compound  system  method  remark  eigenvalue of A(²⁹Si) closest to zero [MHz]  intermediate-magnitude principal value of the ²⁹Si hyperfine tensor [MHz]  largest-magnitude principal component of A(²⁹Si) [MHz]
Si  manganese at an interstitial site, charge +2, spin 5/2, about Td symmetry, nucleus: Si with 4 Si at 2.35 to 2.36 Å, 5.96 Å from the atom with the most spin, mean of 12 alike  HSE06  the isotropic part lacks core polarization  -0.21  -0.24  -0.73